First-principles data

1. TiGa2CoO6 in Ibca: r²SCAN+U formation energy -2.27 eV/atom
2. TaNF2 in P21/c: r²SCAN+rVV10 formation energy -2.62 eV/atom
3. Al2BeGeN4 in Pc: HSE06 hybrid DFT formation energy -1.08 eV/atom
4. Co2Fe3Si2 in P-4m2: r2SCAN meta-GGA formation energy -0.24 eV/atom
5. CuIrHf2 in Fm-3m: r2SCAN meta-GGA formation energy -0.60 eV/atom
6. TiHfSbSe6 in C2/m: r²SCAN+rVV10 formation energy -0.98 eV/atom
7. HfCoYN3 in Cm: r2SCAN meta-GGA formation energy -1.23 eV/atom
8. L21 HfFe2Si: r2SCAN meta-GGA formation energy -0.34 eV/atom
9. Mn4MgGe3 in Pnma: r2SCAN meta-GGA formation energy -0.15 eV/atom
10. ZnFeInO4 in P2/m: r²SCAN+U formation energy -1.79 eV/atom
11. ErYO6Se in Cc: r²SCAN+rVV10 formation energy -2.64 eV/atom
12. SbBSeS3 in P-1: r²SCAN+rVV10 formation energy -0.32 eV/atom
13. Na2TcPb in P-6m2: r2SCAN meta-GGA formation energy -0.13 eV/atom
14. Sn4Al2Ru in C2: r2SCAN meta-GGA formation energy -0.28 eV/atom
15. Sc2Mn5 in P-1: r2SCAN meta-GGA formation energy -0.08 eV/atom
16. SnAl2Mn in P-1: r2SCAN meta-GGA formation energy -0.15 eV/atom
17. Cd2BiK3O6 in C2/m: r²SCAN+rVV10 formation energy -1.49 eV/atom
18. SnSc2 in P4/nmm: r2SCAN meta-GGA formation energy -0.65 eV/atom
19. La3Si3Sb in P2/m: r2SCAN meta-GGA formation energy -0.91 eV/atom
20. Ba3YWAs5 in P-1: r2SCAN meta-GGA formation energy -1.13 eV/atom
21. Al4Fe7Ge6 in Im-3m: r2SCAN meta-GGA formation energy 0.00 eV/atom
22. Zr3NS4O17F5 in P1: r2SCAN meta-GGA formation energy -2.17 eV/atom
23. SnBiCaNaTe4 in Pmmm: r²SCAN+rVV10 formation energy -0.81 eV/atom
24. Ga2InGe3 in P3m1: r2SCAN meta-GGA formation energy 0.03 eV/atom